Computed values

[r²SCAN] AsB2P (#115), at 16 GPa: cell volume per atom = 11.6 A^3/atom
[PBEsol] Cs2Po2Zn (#2): cell volume per atom = 48.7 A^3/atom
[r²SCAN+SOC] Lu4N2SSn (#187): cell volume per atom = 17.6 A^3/atom
[HSE06+D3(BJ)] ordered Al2S2Te0.5Se0.5 (#8), -4.5% biaxial strain in the (100) plane: cell volume per atom = 19.8 A^3/atom